Simulation summary

SevenNet-0 (machine-learned potential) predicts that ZrHf$_3$TaCo (No. 44) has a G$_H$ of 11.02 GPa, a Young's modulus E in the Hill approximation of 32.11 GPa, a highest Gamma-point phonon wavenumber of the calculated cell of 128.9 1/cm, a Voigt-Reuss-Hill Poisson ratio ν$_{VRH}$ of 0.456, a polycrystalline longitudinal sound velocity of 3.348 km s⁻¹ and an aggregate shear-wave velocity V$_S$ of 0.950 km s⁻¹.
MACE-MPA-0+D3(BJ) (machine-learned potential) gives Bi$_2$Te$_2$O$_7$ (No. 12) a G$_H$ of 26.02 GPa, a Young's modulus E in the Hill approximation of 66.19 GPa, a Voigt-Reuss-Hill Poisson ratio ν$_{VRH}$ of 0.272, a polycrystalline longitudinal sound velocity of 3.349 km s⁻¹, an aggregate shear-wave velocity V$_S$ of 1.875 km s⁻¹ and a Debye temperature from elastic constants of 246.5 K.
PET-OMAD-S (machine-learned potential) predicts that Ag3Cu4 (R3) has a G$_H$ of 33.22 GPa, a Young's modulus E in the Hill approximation of 92.10 GPa, a second-order elastic constant C$_{11}$ of 197.5 GPa, a second-order elastic constant C$_{12}$ of 114.9 GPa, a second-order elastic constant C$_{13}$ of 93.43 GPa and a second-order elastic constant C$_{33}$ of 216.4 GPa.
DFT-HSE06 gives Ti$_2$CoIrAs$_2$ (No. 115) a G$_H$ of 87.83 GPa, a Young's modulus E in the Hill approximation of 228.3 GPa, a ΔE$_{mix}$ vs. F-43m TiIrAs and F-43m TiCoAs of 28.59 meV per atom, a Voigt-Reuss-Hill Poisson ratio ν$_{VRH}$ of 0.300, a polycrystalline longitudinal sound velocity of 5.889 km s⁻¹ and an aggregate shear-wave velocity V$_S$ of 3.148 km s⁻¹.
PET-OMat-S (machine-learned potential) predicts that TaMnPt$_2$ (No. 139) has a G$_H$ of 107.8 GPa, a Young's modulus E in the Hill approximation of 273.9 GPa, a second-order elastic constant C$_{11}$ of 269.4 GPa, a second-order elastic constant C$_{12}$ of 147.9 GPa, a second-order elastic constant C$_{13}$ of 152.4 GPa and a second-order elastic constant C$_{33}$ of 372.1 GPa.
MACE-MPA-0 (machine-learned potential) predicts that Ti$_4$GeN$_3$ (No. 194) has a G$_H$ of 135.4 GPa, a Young's modulus E in the Hill approximation of 335.7 GPa, a second-order elastic constant C$_{11}$ of 380.3 GPa, a second-order elastic constant C$_{12}$ of 104.0 GPa, a second-order elastic constant C$_{13}$ of 146.4 GPa and a second-order elastic constant C$_{33}$ of 385.2 GPa.
DFT (LDA) predicts that ordered Sc$_{0.25}$Al$_{0.75}$N (No. 215) has a G$_H$ of 83.63 GPa, a Young's modulus E in the Hill approximation of 218.4 GPa, a ΔE$_{mix}$ vs. F-43m AlN and F-43m ScN of 87.06 meV per atom, a Voigt-Reuss-Hill Poisson ratio ν$_{VRH}$ of 0.306, a polycrystalline longitudinal sound velocity of 9.361 km s⁻¹ and an aggregate shear-wave velocity V$_S$ of 4.952 km s⁻¹.
SevenNet-l3i5 (machine-learned potential) predicts that Mn$_2$PtCu (No. 22) (remark: not the ground state) has a G$_H$ of 32.26 GPa, a Young's modulus E in the Hill approximation of 84.07 GPa, a Voigt-Reuss-Hill Poisson ratio ν$_{VRH}$ of 0.303, a polycrystalline longitudinal sound velocity of 3.251 km s⁻¹, an aggregate shear-wave velocity V$_S$ of 1.728 km s⁻¹ and a Debye temperature from elastic constants of 237.6 K.
PET-OMat-S (machine-learned potential) gives Pd$_2$CdIn$_5$ (No. 38) a G$_H$ of 14.23 GPa, a Young's modulus E in the Hill approximation of 39.42 GPa, a highest Gamma-point phonon wavenumber of the calculated cell of 150.2 1/cm, a Voigt-Reuss-Hill Poisson ratio ν$_{VRH}$ of 0.385, a polycrystalline longitudinal sound velocity of 3.016 km s⁻¹ and an aggregate shear-wave velocity V$_S$ of 1.303 km s⁻¹.
MACE-MPA-0 (machine-learned potential) predicts that Ta$_8$VMo$_3$ (No. 107) has a G$_H$ of 56.84 GPa, a Young's modulus E in the Hill approximation of 157.6 GPa, a highest Gamma-point phonon wavenumber of the calculated cell of 211.7 1/cm, a ΔE$_{mix}$ vs. P4/mmm Ta$_2$Mo and P4/mmm Ta$_2$V of -0.584 meV per atom, a Voigt-Reuss-Hill Poisson ratio ν$_{VRH}$ of 0.387 and a polycrystalline longitudinal sound velocity of 4.631 km s⁻¹.
EAM (force field) predicts that CoPdPt$_2$Cu$_{10}$ (No. 6) has a G$_H$ of 39.45 GPa, a Young's modulus E in the Hill approximation of 107.8 GPa, a highest Gamma-point phonon wavenumber of the calculated cell of 269.9 1/cm, a ΔE$_{mix}$ vs. R3m CoPtCu$_5$ and R3m PdPtCu$_5$ of -0.835 meV per atom, a Voigt-Reuss-Hill Poisson ratio ν$_{VRH}$ of 0.367 and a polycrystalline longitudinal sound velocity of 4.049 km s⁻¹.
PET-MAD-S 1.6 (machine-learned potential) predicts that SrCu$_3$ (No. 194) has a G$_H$ of 28.11 GPa, a Young's modulus E in the Hill approximation of 72.89 GPa, a second-order elastic constant C$_{11}$ of 135.9 GPa, a second-order elastic constant C$_{12}$ of 56.44 GPa, a second-order elastic constant C$_{13}$ of 18.09 GPa and a second-order elastic constant C$_{33}$ of 98.01 GPa.
PET-OMat-S (machine-learned potential) gives SrAu4In (F-43m) a G$_H$ of 14.55 GPa, a Young's modulus E in the Hill approximation of 41.12 GPa, a second-order elastic constant C$_{11}$ of 91.51 GPa, a second-order elastic constant C$_{12}$ of 72.42 GPa, a second-order elastic constant C$_{44}$ of 19.31 GPa and a Voigt-Reuss-Hill Poisson ratio ν$_{VRH}$ of 0.413.
MACE-MPA-0 (machine-learned potential) predicts that ScMnSi (No. 62) has a G$_H$ of 51.75 GPa, a Young's modulus E in the Hill approximation of 129.8 GPa, a Voigt-Reuss-Hill Poisson ratio ν$_{VRH}$ of 0.254, a polycrystalline longitudinal sound velocity of 5.902 km s⁻¹, an aggregate shear-wave velocity V$_S$ of 3.390 km s⁻¹ and a Debye temperature from elastic constants of 447.4 K.
PET-OMat-S (machine-learned potential) gives ordered Ta$_{1.75}$Nb$_{0.25}$C (No. 156) a G$_H$ of 110.9 GPa, a Young's modulus E in the Hill approximation of 286.7 GPa, a second-order elastic constant C$_{11}$ of 419.0 GPa, a second-order elastic constant C$_{12}$ of 118.3 GPa, a second-order elastic constant C$_{13}$ of 139.3 GPa and a second-order elastic constant C$_{33}$ of 442.2 GPa.
PET-OMat-S (machine-learned potential) predicts that CoPdSb2 (P-3m1) has a G$_H$ of 42.56 GPa, a Young's modulus E in the Hill approximation of 113.7 GPa, a second-order elastic constant C$_{11}$ of 165.2 GPa, a second-order elastic constant C$_{12}$ of 102.0 GPa, a second-order elastic constant C$_{13}$ of 80.45 GPa and a second-order elastic constant C$_{33}$ of 180.3 GPa.
SevenNet-0 (machine-learned potential) predicts that FePt$_5$ (No. 189) has a G$_H$ of 43.24 GPa, a Young's modulus E in the Hill approximation of 122.6 GPa, a second-order elastic constant C$_{11}$ of 334.9 GPa, a second-order elastic constant C$_{12}$ of 241.3 GPa, a second-order elastic constant C$_{13}$ of 192.4 GPa and a second-order elastic constant C$_{33}$ of 323.0 GPa.
PET-OMat-S (machine-learned potential) predicts that Nb$_4$GaSb$_2$ (No. 140) has a G$_H$ of 68.89 GPa, a Young's modulus E in the Hill approximation of 173.8 GPa, a second-order elastic constant C$_{11}$ of 196.4 GPa, a second-order elastic constant C$_{12}$ of 69.99 GPa, a second-order elastic constant C$_{13}$ of 75.35 GPa and a second-order elastic constant C$_{33}$ of 270.3 GPa.
SevenNet-l3i5 (machine-learned potential) predicts that Mn$_6$Al$_2$GaB$_6$ (No. 12) has a G$_H$ of 95.63 GPa, a Young's modulus E in the Hill approximation of 252.7 GPa, a highest Gamma-point phonon wavenumber of the calculated cell of 820.7 1/cm, a ΔE$_{mix}$ vs. Cmmm Mn$_2$AlB$_2$ and Cmmm Mn$_2$GaB$_2$ of 0.983 meV per atom, a Voigt-Reuss-Hill Poisson ratio ν$_{VRH}$ of 0.321 and a polycrystalline longitudinal sound velocity of 7.614 km s⁻¹.
PET-OMat-S (machine-learned potential) predicts that Mg$_2$Pd$_3$Sn$_2$ (No. 160) has a G$_H$ of 35.02 GPa, a Young's modulus E in the Hill approximation of 92.86 GPa, a second-order elastic constant C$_{11}$ of 143.0 GPa, a second-order elastic constant C$_{12}$ of 75.24 GPa, a second-order elastic constant C$_{13}$ of 54.49 GPa and a second-order elastic constant C$_{33}$ of 146.6 GPa.
MACE-MPA-0 (machine-learned potential) gives ScHfRuCo (P4mm) a G$_H$ of 72.27 GPa, a Young's modulus E in the Hill approximation of 185.8 GPa, a second-order elastic constant C$_{11}$ of 289.8 GPa, a second-order elastic constant C$_{12}$ of 81.07 GPa, a second-order elastic constant C$_{13}$ of 76.25 GPa and a second-order elastic constant C$_{33}$ of 255.0 GPa.
rev-vdW-DF2 predicts that InGaS2 (C2/m) has a G$_H$ of 18.10 GPa, a Young's modulus E in the Hill approximation of 45.23 GPa, a highest Gamma-point phonon wavenumber of the calculated cell of 332.1 1/cm, a ΔE$_{mix}$ vs. R-3m GaS and R-3m InS of 14.58 meV per atom and a Voigt-Reuss-Hill Poisson ratio ν$_{VRH}$ of 0.249.
MACE-MPA-0 (machine-learned potential) gives Ca$_3$La$_4$ (No. 139) a G$_H$ of 15.65 GPa, a Young's modulus E in the Hill approximation of 38.41 GPa, a second-order elastic constant C$_{11}$ of 52.97 GPa, a second-order elastic constant C$_{12}$ of 2.96 GPa, a second-order elastic constant C$_{13}$ of 17.43 GPa and a second-order elastic constant C$_{33}$ of 30.87 GPa.
SevenNet-0 (machine-learned potential) gives Nb$_3$Mo$_3$Pt$_2$ (No. 155) a G$_H$ of 41.66 GPa, a Young's modulus E in the Hill approximation of 117.9 GPa, a highest Gamma-point phonon wavenumber of the calculated cell of 226.2 1/cm, a ΔE$_{mix}$ vs. Pm-3n Mo$_3$Pt and Pm-3n Nb$_3$Pt of -71.65 meV per atom, a Voigt-Reuss-Hill Poisson ratio ν$_{VRH}$ of 0.415 and a polycrystalline longitudinal sound velocity of 4.906 km s⁻¹.